crystal	case	theory	remark	result
amorphous indium gallium zinc oxide with an atomic ratio of In:Ga:Zn = 1:4:1	O atom (bonded to 3 Ga at 1.83 to 1.99 Å), pristine, quenched model 1	LAK on r2SCAN geometries	such values missed their lab check; a learned potential made the glass	C_Q(¹⁷O) 5.22 MHz
amorphous indium gallium zinc oxide with an atomic ratio of In:Ga:Zn = 4:2:3	O atom (bonded to 1 In, 1 Ga and 1 Zn at 1.89 to 2.10 Å), pristine, quenched model 5	r2SCAN with semicore states	such values missed their lab check; a learned potential made the glass	C_Q(¹⁷O) 4.98 MHz
amorphous indium gallium zinc oxide with an atomic ratio of In:Ga:Zn = 1:2:1	O atom (bonded to 1 In, 1 Ga and 2 Zn; 2.28 Å from the defect) at an O vacancy holding two H (charge +2; as one H on metal and a hydroxyl; the missing O was bonded to 1 Ga and 3 Zn; nearest metals Zn at 1.8 Å, Zn at 1.9 Å, Zn at 2.1 Å, Ga at 2.4 Å and In at 3.4 Å)	LAK on r2SCAN geometries	such values missed their lab check; a learned potential made the glass	C_Q(¹⁷O) -2.35 MHz
amorphous indium gallium zinc oxide with an atomic ratio of In:Ga:Zn = 2:1:1	O atom (bonded to 3 In and 1 Zn; 3.80 Å from the defect) at interstitial H (charge +1; as a hydroxyl; nearest metals Zn at 2.2 Å, Ga at 2.4 Å, Zn at 2.4 Å, In at 2.6 Å and In at 2.8 Å)	r2SCAN meta-GGA	such values missed their lab check; a learned potential made the glass	C_Q(¹⁷O) -4.07 MHz; electric field gradient asymmetry parameter 0.15
amorphous InGaZnO4 of low density (4.75 g/cm³)	O atom (bonded to 2 In and 1 Ga at 1.84 to 2.14 Å), defect-free, quenched sample 1	HSE06 on r2SCAN geometries	such values missed their lab check; a learned potential made the glass	C_Q(¹⁷O) 4.66 MHz
amorphous indium gallium zinc oxide with an atomic ratio of In:Ga:Zn = 2:2:1	O atom (bonded to 3 In and 1 Ga at 1.89 to 2.46 Å), pristine, quenched model 4	HSE06 on r2SCAN geometries	such values missed their lab check; a learned potential made the glass	C_Q(¹⁷O) 3.35 MHz
amorphous In-Ga-Zn oxide (In:Ga:Zn = 3:1:1)	O atom (bonded to 1 In, 1 Ga and 1 Zn; 3.54 Å from the defect) at an O vacancy holding one H (charge +1; as H on metal; the missing O was bonded to 2 In and 2 Zn; nearest metals Zn at 1.8 Å, In at 2.2 Å, Zn at 2.6 Å, In at 3.1 Å and Ga at 3.1 Å)	LAK on r2SCAN geometries	such values missed their lab check; a learned potential made the glass	C_Q(¹⁷O) -2.61 MHz
amorphous In-Ga-Zn oxide (In:Ga:Zn = 1:1:2)	O atom (bonded to 1 In and 3 Zn; 3.09 Å from the defect) at interstitial H (charge +1; as a hydroxyl; nearest metals Ga at 2.3 Å, Zn at 2.4 Å, Ga at 2.7 Å, Zn at 2.9 Å and Ga at 3.6 Å)	r2SCAN meta-GGA	such values missed their lab check; a learned potential made the glass	C_Q(¹⁷O) 0.73 MHz; electric field gradient asymmetry parameter 0.85
amorphous oxide of In and Zn in the atomic ratio 1:2	O atom (bonded to 2 In and 2 Zn; 3.73 Å from the defect) at an O vacancy (charge 0; the missing O was bonded to 2 In and 2 Zn; nearest metals In at 2.0 Å, Zn at 2.0 Å, Zn at 2.1 Å, In at 2.4 Å and Zn at 3.4 Å)	LAK on r2SCAN geometries	such values missed their lab check; a learned potential made the glass; it may ionize in a larger cell	C_Q(¹⁷O) -3.42 MHz
amorphous indium gallium zinc oxide with an atomic ratio of In:Ga:Zn = 1:3:2	O atom (bonded to 2 Ga and 1 Zn; 3.10 Å from the defect) at an O vacancy (charge +2; the missing O was bonded to 3 Ga; nearest metals Ga at 1.9 Å, Ga at 1.9 Å, Ga at 2.4 Å, Zn at 2.7 Å and Zn at 3.1 Å)	LAK on r2SCAN geometries	such values missed their lab check; a learned potential made the glass	C_Q(¹⁷O) 4.61 MHz
amorphous In-Ga-Zn oxide (In:Ga:Zn = 2:1:2)	O atom (bonded to 2 In and 1 Zn at 1.99 to 2.08 Å), defect-free, quenched sample 3	LAK on r2SCAN geometries	such values missed their lab check; a learned potential made the glass	C_Q(¹⁷O) 4.13 MHz
amorphous In-Ga-Zn oxide (In:Ga:Zn = 1:1:4)	O atom (bonded to 1 In and 3 Zn at 1.97 to 2.16 Å), defect-free, quenched sample 3	r2SCAN with semicore states	such values missed their lab check; a learned potential made the glass	C_Q(¹⁷O) 2.19 MHz